Substitutional germanium on the lanthanum site paired with the hydrogen interstitial in hexagonal lanthanum oxide [P-3m1, No. 164] (charge +1, spin 1/2, about Cs symmetry, nucleus: La with 7 O at 2.34 to 2.68 Å, 3.46 Å from the atom with the most spin, mean of 2 alike) was studied in r2SCAN on HSE06 geometries (remark: this charge is never the stable one; the isotropic part lacks core polarization), where its A_iso(¹³⁹La) equals 17.5 MHz and its ¹³⁹La dipolar hyperfine term A_dip (A∥ = A_iso + 2A_dip) equals 0.88 MHz.